DFT results

1. a regular Si-Si bond near the interface of SiO2 on Si(001), 0.2 Å into the amorphous SiO2 from interface 2, total charge 0, reaction: Si-Si + H2 → Si-H + H-Si: r2SCAN+rVV10 (remark: one path at one site in one model; a route with other bond changes is lower; not checked against measurements) forward barrier 2.36 eV, reverse barrier 2.10 eV
2. C dangling bond (backed by three Si, a C adatom over a second-layer C) near the interface of SiO2 on the polar faces of 4H-SiC, 0.5 Å into the amorphous SiO2 from interface 1, the Si face, (0001), of 4H-SiC against SiO2, total charge 0, reaction: C• + H2 → C-H + H: r2SCAN (remark: one path at one site in one model; the released atom ends up bonded, not free; the same calculation in HSE06 missed its lab check) forward barrier 0.56 eV, reverse barrier 2.71 eV, reaction energy (final less initial state) -2.15 eV